First-principles data

According to PBE+D3(BJ), a nanosheet of TeI has a conduction band minimum below the vacuum level of 4.59 eV.

According to PBE, TiMoN (I-4m2) has an a of 4.246 Å, a length of lattice vector c of 8.028 Å, a volumetric mass density of 7.242 g/cm³, a mean nearest-neighbour (NN) spacing of 2.083 Å and a closest atom–atom distance of 2.079 Å.